First-principles data

According to PBE+U, gadolinium titanate [Fd-3m, #227] has a volume of 12.3 Å³/atom.
At the LAK level, ordered W₀.₈Mo₀.₂N [P-6m2, #187] (+2% biaxial strain parallel to (0001)) shows a volume of 10.6 Å³/atom.